- La2AuZnSi2 (space group P-6m2), (11-20) surface, 10.6 Å film: DFT-r2SCAN surface energy 1.3 J/m²
- FePd₂Cu (space group I4/mmm), (100) surface, 5.8 Å thick layer: HISS (remark: doubtful: it includes the strain energy of another functional's geometry) surface energy 1.3 J/m²